Calculated properties

| compound | space group | system | theory | surface energy σ [J/m2] |
|---|---|---|---|---|
| ScNi4P2 | Cmmm | (041) face, spin-restricted | r2SCAN | 1.53 |